DFT results

When TaRuCo2 (P4/mmm) is calculated with LAK, the mean atomic volume is 13.2 Å3/atom. We ran GGA-PBE on tetragonal Cu1 K1 N2 W1 (P4̄m2, #115) and found that its mean atomic volume is 17.1 Å3/atom. We ran GGA-PBEsol on trigonal Al3 As1 Sb2 (P3m1, #156) (-1% biaxial strain parallel to (101̄0)) and found that its mean atomic volume is 26.8 Å3/atom. When rhombohedral Ba1 Hf2 O6 Sr1 (R3m, #160) is calculated with GGA-PBEsol, the mean atomic volume is 14.1 Å3/atom.